Calculated properties

We ran rev-vdW-DF2 on the band of the Si-O stretch of O bonded to Hf and Si (mixed with the Hf-O stretch of O bonded to Hf and Si; one mode per cell) at the reacting site after the step O-HfCl3* + H2 → O-HfHCl2* + HCl (earlier: HfCl4 binds at O-H and loses Cl as HCl) on OH-terminated α-cristobalite SiO2(101) with 4.9 single Si-OH groups per nm² (A_cell = 1.6 nm²) (remark: such values missed their lab check in r2SCAN+rVV10; the product may have lower forms) and found that its harmonic wavenumber is 997 cm-1.

We ran CCSD(T)//ωB97X-D3(BJ) on the gas-phase ion-pair formation e⁻ + C2F5CH=CH2 → CH2CHCF2CF2⁺ + F⁻ + e⁻ (parent molecule: 3,3,4,4,4-pentafluoro-1-butene) (remark: not checked against measurements) and found that its thermochemical threshold energy at 0 K is 10.43 eV.

We ran optB88-vdW//rev-vdW-DF2 on the reaction SiH2I2* → SiH2I* + I* on Ni/Si-terminated NiSi(111) precovered with 7.8 Ni per nm² (1.16 nm² cell) (remark: the same calculation in rev-vdW-DF2 missed its lab check on clean surfaces' barriers; the surface itself rearranges; an adsorbate has partly split; an adsorbed state may be short-lived; it may split as it lands; the path may rise further; only an estimate, as no saddle converged; further bonds break past the saddle) and found that its activation barrier from the adsorbed reactant is 0.04 eV.

We ran DFT-HSE06 on a Cr dopant on an In site (Cr_In) in bixbyite In2O3 (charge +2, spin 1/2, on the In site with 6 O at a mean 2.19 Å, about C2 symmetry, nucleus: In with 6 O at 2.10 to 2.47 Å, 3.46 Å from the atom with the most spin, mean of 2 alike) (remark: the isotropic part lacks core polarization) and found that its principal ¹¹⁵In hyperfine value (smallest in size) is 36.8 MHz, its principal ¹¹⁵In hyperfine value (middle in size) is 37.6 MHz and its principal ¹¹⁵In hyperfine value (largest in size) is 40.5 MHz.

We ran r2SCAN on HSE06 geometries on a Sb dopant on a N site (Sb_N) in AlN (charge +2, spin 1, about Cs symmetry, nucleus: N with 4 Al at 1.87 to 1.91 Å, 2.99 Å from the atom with the most spin, mean of 2 alike) and found that its quadrupole coupling eQVzz/h of ¹⁴N is -0.41 MHz and its net spin on the atom (in its Voronoi cell) is 0.123 electrons.

When a single Ru adatom on bare monoclinic WO3(001) (unreacted with the surface) is calculated with rev-vdW-DF2 (remark: the same calculation in r2SCAN+rVV10 missed its lab check), the binding energy against the free atom (positive if bound) is 3.60 eV.

When the reaction Si2H6* → SiH3SiH2* + H* on Ni-terminated δ-Ni2Si(100) (axes b < a < c) precovered with 5.7 CO per nm² (1.05 nm² cell) is calculated with r2SCAN+rVV10//rev-vdW-DF2 (remark: the same calculation in rev-vdW-DF2 missed its lab check on clean surfaces' barriers), the energy of the transition state relative to the gas-phase reactant is -1.62 eV and the energy of the transition state less that on the clean surface, both relative to the gas is 1.82 eV.

When the transition state of the gas-phase protolysis MoHCp(CO)3 + HCOOH → MoH(HCOO)(CO)3 + CpH (singlet pathway) is calculated with ωB97X-D3(BJ), the H-C distance (forming bond) is 1.39 Å and the H-C Mayer bond order (forming bond) is 0.46.

When an O atom (bonded to 3 In and 1 Ga; 3.68 Å from the defect) at interstitial H (charge -1; as a hydroxyl; nearest metals Ga at 2.4 Å, In at 2.5 Å, In at 2.7 Å, In at 2.9 Å and In at 3.0 Å) in amorphous indium-gallium oxide (2:1 In:Ga) is calculated with DFT-r2SCAN (remark: such values missed their lab check; a learned potential made the glass; the structure isn't a minimum in HSE06; it may ionize in a larger cell; metals trap two of the electrons, and in HSE06 such forms are almost never as stable as charge +1), the quadrupole coupling C_Q of ¹⁷O is 2.01 MHz and the field-gradient asymmetry η is 0.56.

We ran DFT-r2SCAN on the O-Al pair (O_i–Al_Si) in 4H-SiC (P6_3mc, #186) (4H polytype, charge +1, Cs symmetry, local vibrational mode: the 3rd highest of 4, mainly a stretch of Si-O, in a phonon gap) and found that its share of the mode's kinetic energy (on a C 1.97 Å from the defect's Al) is 0.32, its share of the mode's kinetic energy (on the defect's O) is 0.24, its share of the mode's kinetic energy (on a Si 1.73 Å from the defect's O) is 0.12, its share of the mode's kinetic energy (on a nearby Si) is 0.05, its share of the mode's kinetic energy (on the defect's Al) is 0.03 and its share of the mode's kinetic energy (on a C 1.33 Å from the defect's O) is 0.03.

When loss of one H atom from adsorbed CH3CH(CH2)NCHCHNCH(CH3)CH3 to the surface, forming CH3CH(CH3)NCHCHNC(CH2)CH3* and H*, on Al-terminated NiAl(100) is calculated with r2SCAN+rVV10//rev-vdW-DF2 (remark: the same calculation in rev-vdW-DF2 missed its lab check), the activation barrier from the adsorbed reactant is 0.85 eV.

We ran PBEsol + Landauer transport on the fcc iridium (111) junction with a 7-atomic-plane hcp ruthenium (0001) liner (listed from the bottom up, strained by up to 0.4%, close-packed rows parallel, the two leads twinned) (remark: the same calculation in r2SCAN missed its lab check on sharp joins of pure metals; an idealized interface) and found that its specific resistance is 0.470 fΩ m², its mean electron reflection probability is 47.1 % and its Landauer conductance per area is 1.003 ×10¹⁵ S/m².

When the band of the N-H stretch of weakly hydrogen-bonded NH bonded to two Si (one mode per cell) at the reacting site after the step O-H* + HfCl4 → O-HfCl3* + HCl on β-Si3N4(0001) with 6.0 OH and 6.0 NH per nm² (1.5 nm² cell) is calculated with r2SCAN+rVV10 (remark: not checked against measurements; the product may have lower forms), the infrared intensity (per cell, field normal to the surface) is 13 km/mol.

When the vacancy-C pair (V_O–C_O) in monoclinic HfO2 (O sites: CN = 4 to Hf, d_avg = 2.20 Å, and CN = 3 to Hf, d_avg = 2.08 Å, M = 1 μB (q = +1), 0 μB (q = 0)) is calculated with DD-r2SCAN (remark: one charge is never the lowest (negative U); such barriers missed their lab check, and real ones can be far lower), the classical capture barrier from the configuration-coordinate curves (electron capture at charge +1) is 1.69 eV and the Marcus capture barrier (electron capture at charge +1) is 1.68 eV.

When an O atom (bonded to 1 Ga and 3 Zn; 3.75 Å from the defect) at an O vacancy holding one H (charge -1; as H on metal; the missing O was bonded to 1 Ga and 3 Zn; nearest metals Zn at 1.8 Å, Zn at 1.9 Å, Ga at 2.3 Å, Zn at 2.4 Å and Zn at 3.3 Å) in amorphous gallium-zinc oxide (1:2 Ga:Zn) is calculated with DFT-r2SCAN (remark: not checked against measurements; a learned potential made the glass; metals trap two of the electrons, and in HSE06 such forms are almost never as stable as charge +1; includes a lasting rearrangement of the glass; without the cell's charged background, about 0.2 eV higher per unit of positive charge; with the core hole its sign may differ), the initial-state O 1s binding-energy shift (relative to its element's mean in the defect-free film) is -0.09 eV and the initial-state O 1s binding-energy shift (relative to the same atom without the defect) is -0.05 eV.

We ran DFT-HSE06 on the In-Cd pair (In_Ga–Cd_Ga) in GaN (charge 0, spin 1/2, about Cs symmetry, nucleus: N with 2 Ga at 1.89 Å, 1 In at 2.11 Å and 1 Cd at 2.14 Å, 3.39 Å from the atom with the most spin) and found that its principal ¹⁴N hyperfine value (smallest in size) is -0.25 MHz, its principal ¹⁴N hyperfine value (middle in size) is -0.38 MHz, its principal ¹⁴N hyperfine value (largest in size) is 22.1 MHz and its core-polarization part of the isotropic ¹⁴N hyperfine coupling is -7.66 MHz.